{"formula": "Pd6Si2Ge", "sg": "P-6", "xc": "r2SCAN", "remark": "doubtful: it includes the strain energy of another functional's geometry", "mixing energy relative to Pd2Ge and Pd2Si in the P-62m structure [meV per atom]": -15.53}
{"formula": "HgZn4As3", "sg": "P4/mmm", "case": "neutral As-on-Hg antisite, 32-atom cell, from the pure elements", "xc": "PBEsol", "E_form [eV]": 1.1}
{"formula": "vanadium dioxide(R)", "xc": "PBEsol", "electronic DOS in a window of about ±0.4 eV centered on the Fermi energy [states/eV per atom]": 0.543, "spin polarization ratio near the Fermi energy [%]": 70.32, "highest spin moment of any atom [Bohr magnetons]": 1.016}
{"formula": "tin nitride (Sn3N4)", "sg": "I-43d", "xc": "optB88-vdW", "ΔEf [eV per atom]": 0.1}
{"formula": "beta-molybdenum diboride (11-20) surface", "sg": "R-3m", "case": "slab thickness = 9.0 Å", "xc": "PBEsol", "WF [eV]": 4.9}
{"formula": "AlSc2N3 (0 0 1) surface", "sg": "Cmcm", "case": "slab thickness = 4.3 Å", "xc": "PET-OMat-S (machine-learned potential)", "surface energy per unit area [J/m²]": 1.0}
{"formula": "ferrous chloride (FeCl2)", "sg": "P42/mnm", "case": "(1 0 0) surface, slab thickness = 8.9 Å", "xc": "LDA", "remark": "not the ground state", "electronic DOS in a window of about ±0.2 eV centered on the Fermi energy [states/eV per atom]": 1.092, "spin polarization ratio near the Fermi energy [%]": -99.99, "highest spin moment of any atom [Bohr magnetons]": 3.541}
{"formula": "FeCo2", "sg": "P-6m2", "case": "(11-20) surface, 4.9 Å film", "xc": "PBEsol", "average nearest-neighbour interatomic distance [Å]": 2.355, "vertical distance between the film's topmost and bottommost nuclei [Å]": 3.731, "closest atom–atom distance [Å]": 2.338}
{"formula": "W3MoS8", "sg": "R3m", "xc": "PBEsol", "mh* (harmonic average over directions) [m_e]": 0.678}
{"formula": "Bi2Se3", "sg": "Pnma", "case": "neutral Se vacancy (site 2 of 3), 40-atom cell, Bi-rich", "xc": "r2SCAN+D4", "remark": "doubtful: it includes the strain energy of another functional's geometry", "E_form [eV]": 1.1}
{"formula": "YPtSb", "sg": "F-43m", "xc": "PBE", "lattice parameter a [Å]": 6.618, "observed": "a = 6.538 Å (MgAgAs type)"}
{"formula": "Heusler GaPd2Li (1 1 0) surface", "case": "slab thickness = 6.3 Å", "xc": "LDA", "remark": "doubtful: it includes the strain energy of another functional's geometry", "surface energy per unit area [J/m²]": 1.4}
{"formula": "CuCo (11-20) surface", "sg": "P-6m2", "case": "slab thickness = 6.2 Å", "xc": "PBE", "WF [eV]": 4.5}
{"formula": "Cd5STe4", "sg": "R3m", "case": "(11-20) surface, 6.8 Å film", "xc": "PBEsol", "E_vac − E_VBM [eV]": 5.4}
{"formula": "WZ aluminum arsenide (11-20) surface", "case": "slab thickness = 4.0 Å", "xc": "PBEsol", "surface energy per unit area [J/m²]": 0.7}
{"formula": "Hg2SeTe", "sg": "P3m1", "case": "(11-20) surface, 6.6 Å film", "xc": "LDA", "average nearest-neighbour interatomic distance [Å]": 2.631, "vertical distance between the film's topmost and bottommost nuclei [Å]": 4.937, "closest atom–atom distance [Å]": 2.571}
{"formula": "zinc silicon nitride (ZnSiN2)", "sg": "R3m", "case": "neutral hydrogen at an interstitial site (H_{i}), supercell size: 28 atoms, reference: pure elements", "xc": "r2SCAN+D3(BJ)", "remark": "doubtful: it includes the strain energy of another functional's geometry", "E_form [eV]": 1.8}
{"formula": "potassium hexafluoroplatinate(IV) (K2PtF6)", "sg": "P-3m1", "case": "oxygen substitutional on fluorine (O_{F}), dopant: O, 16.7%", "xc": "HSE06@PBE", "remark": "doubtful", "calculated max. energy gap near EF [eV]": 2.225}
{"formula": "CsCl-type InY", "xc": "PBEsol", "incompressibility [GPa]": 64}
{"formula": "Nb2LiNaO6", "sg": "R3", "xc": "PET-OMat-S (machine-learned potential)", "volume [Å³ per atom]": 13}
{"formula": "SnZr2HfSe8", "sg": "C2/m", "case": "2D sheet, layer number N = 1", "xc": "PBE+D3(BJ)", "electron affinity [eV]": 5.5}
{"formula": "Ti5Zr", "sg": "P-6m2", "xc": "PBEsol", "lattice parameter a [Å]": 2.942, "unit-cell edge length c [Å]": 14.14}
{"formula": "Mg4SiGe", "sg": "P4/mmm", "case": "neutral Ge vacancy, 24-atom cell", "xc": "PBE", "remark": "doubtful: the moment doesn't fit the electron count, so bands are partly filled on this k-mesh", "net spin magnetization integrated over the cell [Bohr magnetons]": 0.765, "highest spin moment of any atom [Bohr magnetons]": 0.012}
{"formula": "GeSiO4 (0 1 0) surface", "sg": "Cmmm", "case": "slab thickness = 9.2 Å", "xc": "MS2", "electron affinity [eV]": 5.4}